Simulation summary

Within DFT-HSE06, a neutral As monovacancy (V(As)) (next to 2 Ga and 2 In) in tetragonal In₂GaAl₂As₅ (I4̄m2) (50-atom simulation cell) is found to have a computed largest Eg near the Fermi energy of 1.022 eV, a computed gap between the highest occupied and lowest unoccupied levels of 0.000 eV, a net spin magnetic moment per cell of 1 μB and a maximum local spin moment of 0.106 μB.